{"formula": "KCu2GeTe4", "sg": "I-42m", "xc": "r²SCAN", "ρ [g/cm³]": 5.23, "crystal binding energy relative to isolated atoms [eV/atom]": 2.94, "density of states at the Fermi energy [per eV per atom]": 0.589}
{"formula": "InTl2NaF6", "sg": "Fm-3m", "xc": "r²SCAN+rVV10", "ρ [g/cm³]": 6.94, "energy relative to competing phases [meV per atom]": -40, "crystal binding energy relative to isolated atoms [eV/atom]": 3.95}
{"formula": "CoGe", "sg": "Pnma", "xc": "r²SCAN", "ρ [g/cm³]": 8.37, "crystal binding energy relative to isolated atoms [eV/atom]": 4.41, "experiment": "CoGe (Ni3Sn4 type, C2/m): density 8.24 g/cm³ (pycnometric)"}
{"formula": "LaSF", "sg": "P4/nmm", "xc": "r²SCAN", "ρ [g/cm³]": 5.51, "energy relative to competing phases [meV per atom]": -57, "crystal binding energy relative to isolated atoms [eV/atom]": 6.05, "experiment": "density 5.54 g/cm³ (tetragonal PbFCl type, 298 K, directly measured, not X-ray)"}
{"formula": "VSr3N3", "sg": "Cmcm", "xc": "r²SCAN+rVV10", "ρ [g/cm³]": 4.57, "energy relative to competing phases [meV per atom]": 62, "crystal binding energy relative to isolated atoms [eV/atom]": 4.74}
{"formula": "MgEu", "sg": "Pm-3m", "xc": "PBE", "ρ [g/cm³]": 4.55, "energy relative to competing phases [meV per atom]": -16, "crystal binding energy relative to isolated atoms [eV/atom]": 1.83, "density of states at the Fermi energy [per eV per atom]": 0.91}
{"formula": "LiMnSe2", "sg": "P-6m2", "xc": "PBE", "ρ [g/cm³]": 4.21, "energy relative to competing phases [meV per atom]": 146, "crystal binding energy relative to isolated atoms [eV/atom]": 3.31, "density of states at the Fermi energy [per eV per atom]": 0.33}
{"formula": "Al4GaCo4Mn", "sg": "R-3m", "xc": "r²SCAN", "ρ [g/cm³]": 6.51, "energy relative to competing phases [meV per atom]": 97, "crystal binding energy relative to isolated atoms [eV/atom]": 4.31, "density of states at the Fermi energy [per eV per atom]": 0.25}